Computed values

DFT-r2SCAN predicts that bismuth platinum scandium oxide (BiPtScO6) [P4_2nm] has a Pugh's ductility index (B/G) of 2.44, a vl of 5.95 km s⁻¹, a shear sound velocity of 3.06 km s⁻¹, an average elastic wave velocity vm of 3.43 km s⁻¹, a TD of 443 K and a κ_min of 1.3 W/m-K.

r2SCAN+rVV10 predicts that TiMo2Se4S2 [P3m1] has a R(450 nm) of 42 %, a R(550 nm) of 41 %, a R(633 nm) of 36 % and a R(650 nm) of 36 %.

r2SCAN+U predicts that rubidium potassium neptunium chloride (Rb2KNpCl6) [P2_1/c] has a magnitude of the Np spin magnetic moment with spin-orbit coupling of 3.58 μ_B and a net spin magnetisation including spin-orbit coupling of 3.88 μB per formula unit.

DFT-r2SCAN gives Cu2GaSe2S [Cc] a Cu 3d orbital occupancy per atom of 9.6, a DOS-weighted average of E − EF over occupied Cu 3d states of -2.25 eV, a Ga 4s orbital occupancy per atom of 1.0, a DOS-weighted average of E − EF over occupied Ga 4s states of -7.89 eV, a Ga 4p orbital occupancy per atom of 1.7 and a Se 4p orbital occupancy per atom of 4.7.

r2SCAN+rVV10 predicts that sodium indium actinium bromide (NaIn2AcBr6) [R3] has a V/N of 36.5 Å^3/atom.

r2SCAN+U+rVV10 predicts that cesium thallium molybdenum bromide (Cs2TlMoBr6) [Fm-3m] has a magnitude of the Mo spin magnetic moment with spin-orbit coupling of 2.32 μ_B.

r2SCAN+rVV10 predicts that TaNi2TeSe2 [P2_1/m] has an electric field gradient (EFG) Vzz at tantalum nuclei of -14.6 ×10²¹ V/m², an asymmetry parameter η of the Ta EFG tensor of 0.32, a size of the Ta NMR quadrupolar coupling CQ of 1117 MHz, a max. NQR freq. (Ta) of 237 MHz, an electric field gradient (EFG) Vzz at tellurium nuclei of -23.6 ×10²¹ V/m² and an asymmetry parameter η of the Te EFG tensor of 0.17.

DFT-r2SCAN predicts that ytterbium titanium oxide (Yb2Ti2O7) [Fd-3m] has a Pugh's ductility index (B/G) of 1.84, a vl of 6.92 km s⁻¹, a shear sound velocity of 3.88 km s⁻¹, an average elastic wave velocity vm of 4.32 km s⁻¹, a TD of 571 K and a κ_min of 1.6 W/m-K.